crystal	symmetry	system	method	electron affinity (EA) [eV]
ordered In0.8Ga0.2Sb(11-20)	R3m	9.3 Å thick film	DFT (PBE)	3.86
InAlGaAs3	C2221	(110) surface, 11.0 Å film	DFT (r2SCAN)	4.22
hexagonal Na3Bi(0001)	P63/mmc	14.4 Å thick film	hybrid DFT (HSE06)	2.65
MgTe	F-43m	(110) surface, 11.5 Å film	hybrid DFT (HSE06)	3.13